Computed values

Q: What does harmonic transition-state theory on rev-vdW-DF2 give for acetylacetonate release MoO2(acac)* → MoO2* + acac* on molybdenum (111) (acac: acetylacetonate) (remark: this method missed its lab check on barriers; an earlier saddle may be higher; no saddle, and the path may rise further)?
A: The base-10 logarithm of the forward reaction rate constant in s⁻¹ at 200 °C is 7.5, the base-10 logarithm of the forward reaction rate constant in s⁻¹ at 300 °C is 8.5, the base-10 logarithm of the forward reaction rate constant in s⁻¹ at 400 °C is 9.2 and the log10 of the backward rate constant in site⁻¹ s⁻¹ at 300 °C and unit coverages is 2.9.

Task: estimate the RPBE//rev-vdW-DF2 result for the reaction RuOF2* → RuF2* + O* on Ru(0001) (remark: further bonds break past the saddle).
Answer: E_a from the adsorbed reactant 0.36 eV and transition-state energy relative to the gas-phase reactant -2.56 eV

Q: What does PBE0-D3(BJ)//ωB97X-D3(BJ) give for the gas-phase dissociative ionization e⁻ + MoCl5(OMe2) → MoCl5⁺ + Me2O + 2 e⁻ (remark: not checked against measurements)?
A: The 0 K thermochemical limit for the reaction is 9.77 eV.

Task: estimate the LAK on r2SCAN geometries result for an O atom (bonded to 4 In; 3.10 Å from the defect) at interstitial H (charge -1; as H on metal; nearest metals In at 1.9 Å, In at 1.9 Å, In at 2.8 Å, In at 3.0 Å and In at 3.3 Å) in amorphous In-Ga mixed oxide with a molar In-to-Ga ratio of 2:1 (remark: such values missed their lab check; a learned potential made the glass; usually not the lowest form at this charge; includes a lasting rearrangement of the glass).
Answer: C_Q(¹⁷O) -2.34 MHz

Q: What does r2SCAN+rVV10 give for a slab model of the orthorhombic Pca21 ZrO2 (101) surface (free-standing, 4 cation layers) (polarization along c, per 37 Å² cell: 3 H2O on each side, 1 H⁺ removed from the positive side and added to the negative side) (remark: not checked against measurements)?
A: The d_avg(OH–cation) for 2-fold coordination at the positive polar surface is 2.29 Å, the ⟨q_Bader⟩ for OH coordinated by 2 cations on the positive polar face is -0.71 e, the d_avg(OH–cation) for 3-fold coordination at the positive polar surface is 2.30 Å, the ⟨q_Bader⟩ for OH coordinated by 3 cations on the positive polar face is -0.70 e, the ⟨d(M–H2O)⟩ for H2O bound to 1 cation on the P+ face is 2.29 Å and the Bader charge averaged over H2O species bonded to 1 cation at the surface with positive bound charge is -0.01 e.

Task: estimate the transition-state theory on r2SCAN+rVV10 result for one adsorbed Mo atom on an Al(110) substrate (remark: this method missed its lab check on barriers; the adatom is metastable, as it's lower once it enters or rearranges the surface; the prefactor is assumed, and may be tenfold off).
Answer: surface exchange rate per path for the adatom at 25 °C 2.6e+10 s⁻¹ and surface exchange rate per path for the adatom at 100 °C 7.4e+10 s⁻¹

Q: What does r2SCAN+rVV10 give for single W atom on freestanding h-BN monolayer with a 21.8° tilt grain boundary of pentagon-heptagon (5-7) pairs containing B-B bonds (activated state for permeation through the membrane)?
A: The Δz from the sheet mid-plane (positive upward) is 0.11 Å, the Bader charge of W is 0.91 e, the Hirshfeld atomic spin moment, W is 0.21 μB, the net magnetic moment (spin) is 0 μB, the minimum W–N separation is 1.90 Å and the minimum W–B separation is 1.94 Å.

Q: What does HSE06 hybrid DFT give for the (221)[1-10] symmetric tilt grain boundary in rutile TiO2 (remark: from thin grains and few k-points, so it can be tenths of an eV off; the two grains' band edges are offset, which narrows the gap; may depend on the cell's size)?
A: The computed band-gap energy is 3.45 eV, the highest occupied level minus bulk valence band maximum is -0.21 eV and the E_LUL − E_CBM,bulk is 0.09 eV.